DFT results

| crystal | space group | method | average volume per atom [Å^3/atom] |
|---|---|---|---|
| Hg3ZnCdSeTe4 | Cm | PBE | 33.9 |